Computed values

We ran r2SCAN meta-GGA on the (001) facet of In2O3 [Pbcn] and found that its γ_surf is 1.48 J m-2.

When the (213) facet of GaMnNi2 [I4/mmm] is calculated with r2SCAN meta-GGA, the γ_surf is 1.92 J m-2.

We ran r2SCAN meta-GGA on the (010) surface of Pr6N5 [C2/m] and found that its γ_surf is 1.11 J m-2.

When La(OH)3 (P63/m) is measured, the density is 4.45 g/cm³ (hexagonal). We ran r2SCAN meta-GGA on hexagonal La(OH)3 [P63/m] and found that its D_calc is 4.42 g/cm^3, its E_compound − E_competing phases is -49 meV atom⁻¹ and its cohesive energy of the solid is 4.87 eV atom⁻¹.

We ran the Bethe-Salpeter equation (on r2SCAN's bands) on Ti2Ca3O7 [Cmc2_1] and found that its Bethe-Salpeter binding energy E_b of the first singlet exciton is 0.531 eV, its energy of the lowest singlet exciton relative to the lowest triplet is 17.5 meV, its oscillator strength f of the lowest-energy bright exciton, maximized over light polarization is 0.6 per nm³, its total oscillator strength of the lowest bright exciton is 0.21 per nm³, its splitting between the lowest singlet and the first non-dark singlet is 105 meV and its energy of the first bright exciton relative to the lowest singlet exciton is 105 meV.

When NaGeSbTe3 [P3m1] is calculated with r2SCAN+rVV10, the largest eigenvalue of κ_lat (r2SCAN, phonon BTE, T = 300 K) is 1.10 W/m·K.

When CdLa2Ge3 [Fmmm] is calculated with r2SCAN meta-GGA, the D_calc is 6.84 g/cm^3, the E_compound − E_competing phases is 87 meV atom⁻¹, the cohesive energy of the solid is 4.11 eV atom⁻¹ and the D(E_F) is 0.40 per eV per atom.

We ran r2SCAN+rVV10 on AlCdSbS [Cc] and found that its volume per atom is 26.5 Å3/atom.